Computed values

compound	case	functional	remark	result
β-Ga2O3 (C2/m) containing Ta_Ga defects at 9.5×10²⁰ cm⁻³ (2.5% of all Ga sites)	ordered neutral dopants, site CN = 6 (O neighbors), undoped-host lattice (r2SCAN), w/o SOC	LAK on r2SCAN geometries	the same calculation in HSE06 missed its lab check	rise of the absorption edge (undoped host with as many electrons in rigid bands) 1.027 eV; optical effective mass (undoped host with as many electrons in rigid bands) 0.427 m_e; unscreened plasma energy (undoped host with as many electrons in rigid bands) 1.75 eV
InP (F-43m) with Be on 1.56% of the In sites (3.1×10²⁰ cm⁻³)	periodic array of neutral dopants, at the undoped r2SCAN+rVV10 lattice, no spin-orbit coupling	LAK on r2SCAN geometries	the same calculation in HSE06 missed its lab check	rise of the absorption edge (undoped host with as many holes in rigid bands) 0.209 eV; optical effective mass (undoped host with as many holes in rigid bands) 0.537 m_e; unscreened plasma energy (undoped host with as many holes in rigid bands) 0.887 eV
GaN (P63mc) with Se on 2.78% of the N sites (1.2×10²¹ cm⁻³)	periodic array of neutral dopants, at the undoped r2SCAN lattice, no spin-orbit coupling	HSE06 on r2SCAN geometries	this method missed its lab check	rise of the absorption edge (undoped host with as many electrons in rigid bands) 1.528 eV; optical effective mass (undoped host with as many electrons in rigid bands) 0.446 m_e; unscreened plasma energy (undoped host with as many electrons in rigid bands) 1.94 eV
Cd-doped InAs (F-43m, 6.6×10²⁰ cm⁻³, 3.7% of In sites substituted)	periodic doping, neutral charge state, lattice vectors held at pristine r2SCAN+rVV10 values, SOC off	DFT-r2SCAN	the same calculation in HSE06 missed its lab check	rise of the absorption edge (undoped host with as many holes in rigid bands) 0.431 eV; optical effective mass (undoped host with as many holes in rigid bands) 0.478 m_e; unscreened plasma energy (undoped host with as many holes in rigid bands) 1.38 eV
diamond-structure Ge (Fd-3m) in which In replaces 0.781% of the atoms (N_In = 3.4×10²⁰ cm⁻³)	periodic dopants in the neutral charge state, undoped r2SCAN lattice vectors, spin-orbit effects omitted, bottom of the conduction band taken at L	DFT-r2SCAN	the same calculation in HSE06 missed its lab check	rise of the absorption edge (undoped host with as many holes in rigid bands) 0.421 eV; optical effective mass (undoped host with as many holes in rigid bands) 0.267 m_e; unscreened plasma energy (undoped host with as many holes in rigid bands) 1.33 eV
diamond-structure Ge (Fd-3m) in which In replaces 0.463% of the atoms (N_In = 2.0×10²⁰ cm⁻³)	periodic dopants in the neutral charge state, undoped r2SCAN lattice vectors, spin-orbit effects omitted, bottom of the conduction band taken at L	LAK on r2SCAN geometries	the same calculation in HSE06 missed its lab check	rise of the absorption edge 0.244 eV; optical effective mass of the holes 0.274 m_e; unscreened plasma energy 1.01 eV
Zn-doped GaAs (F-43m, 8.1×10²⁰ cm⁻³, 3.7% of Ga sites substituted)	periodically doped with neutral impurities, r2SCAN cell parameters from before doping, excluding SOC	DFT-r2SCAN	the same calculation in HSE06 missed its lab check	rise of the absorption edge (undoped host with as many holes in rigid bands) 0.471 eV; optical effective mass (undoped host with as many holes in rigid bands) 0.413 m_e; unscreened plasma energy (undoped host with as many holes in rigid bands) 1.65 eV
heavily doped InGaZnO4 (R3m) in which 1.4×10²¹ tungsten atoms per cm³ replace 11.1% of the indium atoms	crystalline, Ga and Zn in distinct layers, ordered neutral dopants, lattice constants fixed at pristine r2SCAN values, dopant site symmetry m, SOC neglected	HSE06 on r2SCAN geometries	this method missed its lab check; dopant states pin the Fermi level, so the carrier count is an estimate	rise of the absorption edge (undoped host with as many electrons in rigid bands) 0.483 eV; optical effective mass (undoped host with as many electrons in rigid bands) 0.309 m_e; unscreened plasma energy (undoped host with as many electrons in rigid bands) 0.986 eV
Te-doped InP (F-43m, 6.1×10²⁰ cm⁻³, 3.12% of P sites substituted)	periodic doping, neutral charge state, lattice vectors held at pristine r2SCAN+rVV10 values, SOC off	HSE06 on r2SCAN geometries	this method missed its lab check	rise of the absorption edge (undoped host with as many electrons in rigid bands) 1.084 eV; optical effective mass (undoped host with as many electrons in rigid bands) 0.268 m_e; unscreened plasma energy (undoped host with as many electrons in rigid bands) 1.78 eV
β-Ga2O3 (C2/m) containing Ge_Ga defects at 9.5×10²⁰ cm⁻³ (2.5% of all Ga sites)	neutral dopants periodically arranged on C_s sites with 4-fold oxygen coordination, undoped lattice constants from r2SCAN, SOC omitted	HSE06 on r2SCAN geometries	this method missed its lab check; another form is close in energy, and other methods may prefer it	rise of the absorption edge (undoped host with as many electrons in rigid bands) 1.058 eV; optical effective mass (undoped host with as many electrons in rigid bands) 0.413 m_e; unscreened plasma energy (undoped host with as many electrons in rigid bands) 1.78 eV
P42/mnm phase of SnO2 in which chlorine substitutes for 1.04% of the oxygen atoms (5.7×10²⁰ dopants per cm³)	periodically arranged neutral dopants, cell fixed to the undoped r2SCAN one, site point group mm2, spin-orbit interaction omitted	TASK on r2SCAN geometries	the same calculation in HSE06 missed its lab check; another form is close in energy, and other methods may prefer it	rise of the absorption edge (undoped host with as many electrons in rigid bands) 0.956 eV; optical effective mass (undoped host with as many electrons in rigid bands) 0.358 m_e; unscreened plasma energy (undoped host with as many electrons in rigid bands) 1.49 eV
InP (F-43m) with Mg on 3.7% of the In sites (7.3×10²⁰ cm⁻³)	periodic array of neutral dopants, at the undoped r2SCAN+rVV10 lattice, no spin-orbit coupling	HSE06 on r2SCAN geometries	this method missed its lab check	rise of the absorption edge 0.400 eV; optical effective mass of the holes 0.514 m_e; unscreened plasma energy 1.40 eV